LDA run on Ag2PdSn(100) surface (Pmmn, No. 59), 9.4-Å-thick slab (remark: doubtful: it includes the strain energy of another functional's geometry) finished: surface energy = 1.21 J/m²
PBEsol run on EuGe2-type CaSi2 (P-3m1), (11-20) surface, 11.6 Å film finished: surface energy = 0.86 J/m²